At the PBE level, neutral O(i) in Zn4SSeTe2 (Cm) (32-atom supercell, referenced to the pure elements) shows a formation energy of -0.23 eV.
At the PBE level, neutral Va(C) in NbC (columbium carbide) (F-43m) (supercell size: 32 atoms, chemical potential limit: C-rich) shows a formation energy of 1.55 eV.
According to LDA, neutral Va(S) in galena (lead monosulfide) (supercell size: 32 atoms, chemical potential limit: S-rich) (remark: doubtful: it includes the strain energy of another functional's geometry) has a formation energy of 2.80 eV.
At the PBE level, neutral Va(P) in LaZnPO (P4/nmm) (-2.4% biaxial epitaxial strain on (001) (ordered-phase indexing), 32-atom simulation cell, elemental phases as reference) (remark: doubtful) shows a formation energy of 2.18 eV.
According to LDA, neutral Li(In) in intermetallic LiIn (Pm-3m) (supercell size: 32 atoms, chemical potential limit: Li-rich) (remark: doubtful: it includes the strain energy of another functional's geometry) has a formation energy of -0.52 eV.
At the LDA level, neutral Cu(i) in SnSi4C5 (P3m1) (30-atom supercell, referenced to the pure elements) (remark: doubtful: it includes the strain energy of another functional's geometry) shows a formation energy of 4.20 eV.
At the PBEsol+D3(BJ) level, neutral Va(N) (next to 3 Ga and 1 In) in indium gallium nitride (InGaN2) (R3m) (28-atom supercell, referenced to the pure elements) (remark: doubtful: it includes the strain energy of another functional's geometry) shows a formation energy of 2.61 eV.
According to PBEsol, a neutral N vacancy (site 4 of 5) in Sc5Al3N8 (P-6m2) (48-atom cell, from the pure elements) has a formation energy of 3.58 eV.
At the MACE-MPA-0 (machine-learned potential) level, a neutral Si interstitial in GeSi7 (Amm2) (32-atom cell, Si-rich) shows a formation energy of 2.85 eV.
At the PBEsol level, neutral Va(Ga) (site 4 of 4) in Ga4AlPAs4 (Cm) (30-atom supercell, referenced to the pure elements) shows a formation energy of 3.79 eV.
According to PBEsol, neutral Va(N) (next to 3 Ge) in Ge3Si3N8 (R3) (28-atom supercell, referenced to the pure elements) (remark: doubtful) has a formation energy of 2.67 eV.
According to r2SCAN+rVV10, neutral Al(Mo) in Cr3Si-type Mo3Al (supercell size: 32 atoms, chemical potential limit: Al-rich) (remark: doubtful: it includes the strain energy of another functional's geometry) has a formation energy of 0.52 eV.